r2SCAN+D4 predicts that Sr2SF2 [I4/mmm, No. 139] (remark: doubtful) has a hole mass (harmonic mean over directions) of 1.099 m_e. r²SCAN predicts that Zn3Hg3SeS3Te2 [Cm, No. 8] has a hole mass (harmonic mean over directions) of 0.148 m_e, a highest zone-centre vibration of the computed cell of 296.5 cm⁻¹ and an energy of mixing from Hg3Zn3Se4Te2 and Hg3Zn3S4Te2 in the Cm structure of -0.087 meV/atom.